First-principles data

Sn₃TeSe₂ [P2₁/c, No. 14], temperature: 600, bands: hse06, carriers: electrons, doping: 19 / phonons at Γ and the response to a field (r2SCAN+rVV10) / relative permittivity εr (static, AMSET input) 32.2 / effective polar phonon frequency in energy units 19 meV
BaCu₂TiTe₄ [P3₁21, No. 152], temperature: 600, bands: hse06, carriers: electrons, doping: 19 / phonons at Γ and the response to a field (r2SCAN) / relative permittivity εr (static, AMSET input) 15.1 / effective polar phonon frequency in energy units 15 meV
half-Heusler ThRhSb, temperature: 900, bands: hse06, carriers: holes, doping: 19 / phonons at Γ and the response to a field (r2SCAN) / relative permittivity εr (static, AMSET input) 25.7 / effective polar phonon frequency in energy units 18 meV
NaSn₃P₃ [Pmc2₁, No. 26], temperature: 300, bands: hse06, carriers: holes, doping: 19 / phonons at Γ and the response to a field (r2SCAN) / relative permittivity εr (static, AMSET input) 12.4 / effective polar phonon frequency in energy units 26 meV
Ag₃Au₃Ge₁₀P₁₂ [C2, No. 5] / phonons at Γ and the response to a field (r2SCAN+rVV10) / relative permittivity εr (static, AMSET input) 20.6 / effective polar phonon frequency in energy units 12 meV
Ag₂MgSiSe₄ [I4̄2m, No. 121] / phonons at Γ and the response to a field (r2SCAN+rVV10) / relative permittivity εr (static, AMSET input) 8.5 / effective polar phonon frequency in energy units 32 meV
CuTeSeI [P2₁/c, No. 14], temperature: 600, bands: hse06, carriers: holes, doping: 19 / phonons at Γ and the response to a field (r2SCAN+rVV10) / relative permittivity εr (static, AMSET input) 13.6 / effective polar phonon frequency in energy units 12 meV
TlInSe₂ [R3m, No. 160], temperature: 300, bands: hse06, carriers: electrons, doping: 19 / phonons at Γ and the response to a field (r2SCAN+rVV10) / relative permittivity εr (static, AMSET input) 32.0 / effective polar phonon frequency in energy units 19 meV
sulvanite-type Cu₃VTe₄ [P4̄3m, No. 215], temperature: 600, bands: hse06, carriers: electrons, doping: 19 / phonons at Γ and the response to a field (r2SCAN) / relative permittivity εr (static, AMSET input) 10.8 / effective polar phonon frequency in energy units 13 meV
Be₃As₂ [P4₂/nmc, No. 137], temperature: 900, bands: hse06, carriers: holes, doping: 19 / phonons at Γ and the response to a field (r2SCAN) / relative permittivity εr (static, AMSET input) 15.8 / effective polar phonon frequency in energy units 57 meV
α-SnS [Pnma], temperature: 600, bands: hse06, carriers: holes, doping: 19 / phonons at Γ and the response to a field (r2SCAN+rVV10) / relative permittivity εr (static, AMSET input) 27.6 / effective polar phonon frequency in energy units 32 meV
Sr₂CdSb₂ [Cmc2₁, No. 36], temperature: 600, bands: hse06, carriers: holes, doping: 19 / phonons at Γ and the response to a field (r2SCAN+rVV10) / relative permittivity εr (static, AMSET input) 16.0 / effective polar phonon frequency in energy units 18 meV
CsNaGa2Sb8 [Pmn21], temperature: 600, bands: hse06, carriers: electrons, doping: 19 / phonons at Γ and the response to a field (r2SCAN+rVV10) / relative permittivity εr (static, AMSET input) 18.4 / effective polar phonon frequency in energy units 9 meV
AuZn₂InSb₈ [P2₁, No. 4], temperature: 600, bands: hse06, carriers: holes, doping: 19 / phonons at Γ and the response to a field (r2SCAN) / relative permittivity εr (static, AMSET input) 17.2 / effective polar phonon frequency in energy units 13 meV
IrSbS₃ [Pnma, No. 62], temperature: 600, bands: hse06, carriers: electrons, doping: 19 / phonons at Γ and the response to a field (r2SCAN) / relative permittivity εr (static, AMSET input) 23.9 / effective polar phonon frequency in energy units 16 meV
Zn₄SiO₆ [I4̄2d, No. 122], temperature: 300, bands: hse06, carriers: electrons, doping: 19 / phonons at Γ and the response to a field (r2SCAN) / relative permittivity εr (static, AMSET input) 7.3 / effective polar phonon frequency in energy units 59 meV